* clean Cu(111) vs. amorphous InGaZnO<sub>4</sub> with 6.9 OH/nm², initial uptake of tetrakis(ethylmethylamido)hafnium with no inhibitor, under 10 Pa of precursor: transition-state theory on optB88-vdW//r2SCAN+rVV10 (no better than guessing on published processes) (remark: r2SCAN+rVV10 missed its lab check on sticking probabilities; first steps on ideal surfaces, not a film's selectivity; one patch of a glass that a learned potential made; the slab has a lower form; this approach missed its lab check on selectivity; uptake on Cu(111) may be too high; uptake on InGaZnO4 may be too high) log10 uptake rate on Cu(111) minus log10 uptake rate on InGaZnO<sub>4</sub> at 150 °C 0.0, log10 uptake rate on Cu(111) minus log10 uptake rate on InGaZnO<sub>4</sub> at 250 °C 0.0, log10 uptake rate on Cu(111) minus log10 uptake rate on InGaZnO<sub>4</sub> at 350 °C -0.3